First-principles data

Within DD-r²SCAN, a Mg_Al-Zr_Al pair in alpha-alumina (space group R-3c) (most stable configuration of each charge state) (remark: the supercell may bias an open shell's anisotropy; not checked against measurements) is found to have a min eig(Pij), elastic dipole tensor, q = -1, EF − E_VBM = 0 (positive for expansion) of 20.1 eV, an intermediate principal double-force moment of the defect (elastic dipole, positive = expansive), charge -1, Fermi level at the top of the valence band of 32.3 eV and a largest principal elastic dipole component, q = -1, Fermi level referenced to and set at the VBM (positive sign for lattice dilation) of 35.1 eV.
Within r²SCAN ΔSCF on HSE06 geometries, an Al atom (bonded to 3 O at 1.80 Å; 1.8 Å from the defect's centre; 2.2 Å into the amorphous Al2O3 from the interface) at an O vacancy (charge +1; spin moment 1 μB; 2.6 Å into the amorphous Al2O3 from the interface) in a stack of all-amorphous Al2O3-on-SiO2 stack (remark: atoms' shifts narrowly missed their lab check; one small model of the interface; the mean of any spin-split line; the frozen core made Al's shifts 12% off in test molecules; not converged with the cell's size) is found to have a ΔBE (Al 2p, same atom, with defect minus without) of 0.10 eV.
An O vacancy holding one H (charge 0; as H on metal; the missing O was bonded to 2 In and 1 Ga; nearest metals Ga at 1.8 Å, In at 2.4 Å, In at 2.5 Å, Ga at 3.1 Å and Zn at 3.2 Å) in amorphous In-Ga-Zn-O (In:Ga:Zn = 3:1:2) was studied in DFT-r2SCAN (remark: not checked against measurements; a learned potential made the glass; it may ionize in a larger cell; this form is never the stable one in HSE06), where its standard deviation σ of the entire In, Ga and H hyperfine pattern in ESR equals 700.3 mT, its rms width of the whole ESR spectrum from In, Ga and H hyperfine coupling with the dominant nucleus omitted equals 20.1 mT and its effective fraction of the ~170-atom cell over which the spin is delocalised (participation ratio) equals 0.031.
an interstitially incorporated N2 molecule in amorphous-phase InGaZnO4 was studied in DD-PBE0 (remark: a learned potential made the glass; not checked against measurements; a lower hop is often missed; one hop doesn't show how mobile it is), where its site-to-site standard deviation of the lowest activation energy for a single N2 hop (sites beside voids, charge 0) equals 0.92 eV.
Within DFT-r2SCAN, Ni at the Σ5 (001) twist grain boundary in fcc Cu (most compressed Cu substitutional site, solute coverage 1/0.64 nm⁻²) (remark: this method missed its lab check) is found to have a dopant or impurity segregation energy, bulk Cu substitutional site as zero (negative if trapped) of 0.02 eV.
Within DFT-r2SCAN, an As_Te-P_Te pair in zinc-blende cadmium telluride (space group F-43m) (charge +1, Cs symmetry, local vibrational mode: the highest of 4, mainly a stretch of As-P) is found to have a harmonic frequency ω of 360 cm⁻¹ and a harmonic wavenumber for a supercell of 64 lattice sites with single-k-point sampling of 367 cm⁻¹.
the reaction cyclo[CH(SiI2)CHCHCHCH]* → (Cp)* + SiI2* on Si-terminated ZrSi2(021) (axes c < a < b) was studied in harmonic transition-state theory on optB88-vdW//rev-vdW-DF2 (remark: the same calculation in rev-vdW-DF2 missed its lab check on barriers; the barrier may be far too high, as the top wasn't joined to the reactant; no saddle, as the path falls straight to the products), where its log10 of the rate constant of the forward reaction in s⁻¹ at 200 °C equals 11.2, its log10 of the rate constant of the forward reaction in s⁻¹ at 300 °C equals 11.7, its log10 of the rate constant of the forward reaction in s⁻¹ at 400 °C equals 12.1 and its log₁₀(k_−1/s⁻¹), reverse step, per site with θ = 1 for each reacting adsorbate, T = 300 °C equals 6.5.
A C atom (in C8H24N4Ta; bonded to 3 H and N; C-N 1.46 Å; one of 2 alike) of reacted Ta(NMe2)5 (split into C8H24N4Ta (on Al and N) and C2H6N (on Al)) on bare AlN (10-10) substrate (coverage 0.59 × 10¹⁴ cm⁻²) was studied in PBEsol ΔSCF on r²SCAN+rVV10 geometries (remark: not checked against measurements; other products may be lower), where its C 1s core-level shift referenced to C with 3 H neighbours and one N neighbour in Ta(NMe2)5 vapour equals 1.40 eV.
Sc on Ga's site in wurtzite GaN (space group P63mc) (charge 0, atom: N with 3 Ga at 1.93 to 1.94 Å and 1 Sc at 2.06 Å, 2.1 Å from the defect) was studied in DFT-r2SCAN, where its ground-state Bader charge of N equals -1.67 e and its change in N Bader charge relative to the perfect crystal equals -0.06 e.
Within r²SCAN+rVV10, perovskite-type SrZrO3 in which niobium replaces 1 of the zirconium atoms and nitrogen replaces 1 of the oxygen atoms in 8 formula units (most stable of the configurations tested, unstressed, P1 space group) (remark: not checked against measurements) is found to have a mean bond distance around Sr of 2.682 Å, a minimum Sr bond distance d_min of 2.482 Å, an effective number of nearest neighbors around Sr of 8, a greatest distance of any Sr atom from its ideal site of 0.21 Å, a mean bond distance around Zr of 2.096 Å and a minimum Zr bond distance d_min of 2.055 Å.
Within r²SCAN+rVV10, the reaction O-H* + AlBr3 → O-AlBr2* + HBr (first ligand exchange) on (-111) surface of monoclinic HfO2, hydroxylated with 2.3 terminal and 2.3 bridging OH per nm² (periodic cell with a 1.31 nm² cross section) (remark: this method missed its lab check on barriers; a lower path may exist; other bonds change too; the saddle covers only part of the step; the saddle may be that of another motion) is found to have a forward energy barrier from the beginning of the minimum-energy path of 1.06 eV, an ETS relative to the separated reactants of -2.17 eV and an overall energy barrier including desorption (largest rise from any state to a subsequent one) of 1.25 eV.
Interstitial Zr in monoclinic ZrO2 (space group P21/c) (net spin 1 μB at charge +1 and 0 μB at charge 0) was studied in DD-r²SCAN (remark: the host also self-traps holes; such values missed their lab check), where its classical (Franck-Condon) emission energy for radiative hole capture at charge 0 equals 4.41 eV and its vertical absorption energy for exciting a valence band electron to the defect at charge +1 equals 5.67 eV.